Simulation summary

HfNb7Mo4 (P-3m1)
functional: DFT-PBEsol
volume: 16.9 Å³ per atom

Sc3O2S2 (R-3m)
functional: a calculation of the electrons' pair interaction (RPA screening on LDA's bands)
screened Coulomb repulsion μ: 0.38

trigonal Y2O2S, wavelength: 266, thickness: 1000, diameter: 30, bias: 2, gap: HSE06, bands: semilocal
functional: HSE06, with r2SCAN's spin-orbit correction
computed band gap in the photodiode: 4.08 eV

SrSc2Se4 (strontium scandium selenide) (P2/m), (111) facet
functional: r2SCAN+rVV10
surface energy: 0.49 J/m²